Calculated properties

the gas-phase silylation In(CH3)3 + Si2Cl6 → In(SiCl3)(CH3)2 + SiCl3CH3 | ωB97X-D3(BJ) | length of the reacting In–C bond in the first reactant: 2.15 Å | Mayer bond order in reactant 1 of the In–C bond involved in the reaction: 1.03 | Hirshfeld atomic charge on indium in reactant 1: 0.60 e | second-reactant Si-Si bond length for the bond that reacts: 2.31 Å | order of the reacting silicon-silicon bond in the second reactant from Mayer analysis: 0.90 | Hirshfeld atomic charge of Si at the reaction center in reactant 2: 0.24 e
the transition state of the gas-phase protolysis In(CH3)(OH)2 + H2O → In(OH)3 + CH4, singlet path | ωB97X-D3(BJ) | breaking In–C bond length: 2.36 Å | order of the breaking indium-carbon bond from Mayer analysis: 0.57 | breaking H–O bond length: 1.26 Å | order of the breaking hydrogen-oxygen bond from Mayer analysis: 0.41 | forming In–O bond length: 2.15 Å | Mayer bond order of the forming In-O bond: 0.54